We ran LC-ωPBE-D3(BJ)/SMD//B3LYP-D4 on the aqueous reaction H3PO4 + GeH2(OH)(SiH3) → H2O + P(O)(OH)2(OGeH2SiH3) (undissociated molecules at 1 mol/L in pure water, no explicit solvent) (remark: checked against only a few measurements) and found that its ΔG of reaction (25 °C) is -15.5 kJ/mol.
When the aq. reaction producing Ge(OH)(SiH3)(OSiH3)2 + SiH4 from H2O + Ge(SiH3)2(OSiH3)2 (undissociated molecules at 1 mol/L in pure water, no explicit solvent) is calculated with PBE0-D3(BJ)/SMD//B3LYP-D4 (remark: checked against only a few measurements), the ΔG of reaction (25 °C) is -25.9 kJ/mol.